DFT results

| Formula | Space group | System | Method | Result |
|---|---|---|---|---|
| NaLaZr2O6 | Imm2, no. 44 | - | DFT (PBE) | cell parameter a 5.850 angstrom; length of lattice vector b 8.147 angstrom; length of lattice vector c 5.777 angstrom; density 5.311 g/cm³; mean NN distance 2.159 angstrom; minimum Zr–neighbor distance d_min 2.088 angstrom |
| Ho3Fe4Ge4 | Immm, no. 71 | - | DFT (PBE) | cell parameter a 4.145 angstrom; length of lattice vector b 6.775 angstrom; length of lattice vector c 13.40 angstrom |
| TiSiO4 | F-43m, no. 216 | - | DFT (PBE) | cell parameter a 7.951 angstrom; density 1.849 g/cm³; mean NN distance 1.662 angstrom |
| Ti8Si5Ge3 | Pm, no. 6 | - | DFT (PBE) | cell parameter a 7.449 angstrom; length of lattice vector b 3.531 angstrom; length of lattice vector c 9.649 angstrom; density 4.942 g/cm³; mean NN distance 2.592 angstrom; interaxial angle β in the conventional cell 101.1 ° |
| InTaAs2Cl2 | Pm, no. 6 | -0.8% biaxial strain in the (001) plane | PBE+D3(BJ) | cell parameter a 5.948 angstrom; length of lattice vector b 3.588 angstrom; length of lattice vector c 7.124 angstrom; density 5.652 g/cm³; mean NN distance 2.548 angstrom; minimum distance from As to its nearest neighbors 2.465 angstrom |
| CrBiMoSb3 | Pm, no. 6 | -1.2% uniaxial strain along [100] | DFT (PBEsol) | cell parameter a 6.105 angstrom; length of lattice vector b 3.228 angstrom; length of lattice vector c 7.008 angstrom; density 8.687 g/cm³; mean NN distance 2.705 angstrom; minimum distance from Mo to its nearest neighbors 2.702 angstrom |
| HfWTi2O8 | Pm, no. 6 | -1.5% uniaxial strain along [100] | r2SCAN meta-GGA | cell parameter a 4.651 angstrom; length of lattice vector b 3.023 angstrom; length of lattice vector c 9.526 angstrom; density 7.266 g/cm³; mean NN distance 1.966 angstrom; minimum distance from W to its nearest neighbors 1.889 angstrom |
| Pb2SbVO6 | Amm2, no. 38 | - | DFT (PBE) | cell parameter a 7.657 angstrom; length of lattice vector b 6.237 angstrom; density 5.848 g/cm³; mean NN distance 1.938 angstrom; minimum distance from V to its nearest neighbors 1.698 angstrom; distance from V to its farthest first-shell neighbor 1.770 angstrom |
| Al2AsSb | P-4m2, no. 115 | +1% biaxial strain in the (001) plane | DFT (PBE) | cell parameter a 4.274 angstrom; length of lattice vector c 5.923 angstrom; density 3.846 g/cm³; mean NN distance 2.570 angstrom; minimum distance from As to its nearest neighbors 2.538 angstrom; distance from As to its farthest first-shell neighbor 2.538 angstrom |
| LiPt2CrO4 | P4/nmm, no. 129 | - | PBE+U | cell parameter a 6.912 angstrom; length of lattice vector c 4.283 angstrom |
| Zn3S2Se | P3m1, no. 156 | - | r2SCAN meta-GGA | cell parameter a 3.872 angstrom; length of lattice vector c 19.02 angstrom; density 4.563 g/cm³; mean NN distance 2.349 angstrom |
| TiTa3Co8 | P3m1, no. 156 | +0.75% uniaxial strain along [0001] | DFT-LDA | cell parameter a 4.633 angstrom; length of lattice vector c 7.629 angstrom; density 12.44 g/cm³; mean NN distance 2.441 angstrom; minimum distance from Co to its nearest neighbors 2.298 angstrom; distance from Co to its farthest first-shell neighbor 2.343 angstrom |